DFT results

With DFT (PBEsol), we obtain for Bi2 Cs1 F8 Rb1 (space group P2/m) an average bond length from Rb to its 6 closest atoms of 2.793 Å and an average bond length from Cs to its 6 closest atoms of 2.907 Å.
Calculations on Hf4Zr2C3N3 (space group C2/m) with DFT-LDA yield a V/N of 12 Å³ per atom.
Calculations on a cadmium atom occupying an indium lattice site (Cd_In) (site 2 of 2) in Ga1 In2 P3 (space group P3m1) (sublattice concentration 1/8) with LAK yield a calculated largest gap near E_F of 1.304 eV and a calculated E_LUMO − E_HOMO of 0.000 eV.
Calculations on a carbon atom occupying a nitrogen lattice site (C_N) in N2 Nb1 Ta1 (space group P-6) (sublattice concentration 1/18) with r2SCAN meta-GGA yield an electronic DOS in a window of about ±0.4 eV centered on the Fermi energy of 0.094 states/eV per atom.
Calculations on the (11-20) surface of wurtzite GaN (space group P63mc) (8.0 Å film) with PBE0@PBE yield a VBM depth below vacuum of 7.1 eV. In the lab, GaN (P63mc) shows an ionisation energy of 7.5 eV (p-type; sum of electron affinity and band gap).
With PBE+rVV10L, we obtain for a cadmium atom occupying a copper lattice site (Cd_Cu) in Cu1 O2 Sn1 (space group P4mm) (sublattice concentration 1/8) (remark: doubtful) an electronic DOS in a window of about ±0.4 eV centered on the Fermi energy of 0.351 states/eV per atom.
Calculations on the (10-10) surface of TiN (space group P63/mmc) (10.1 Å film) with DFT (PBEsol) yield an electronic DOS in a window of about ±0.2 eV centered on the Fermi energy of 0.421 states/eV per atom.
Calculations on ScTaRu2Si2 (space group Pmn21) with PW91 yield an electronic DOS in a window of about ±0.4 eV centered on the Fermi energy of 0.521 states/eV per atom.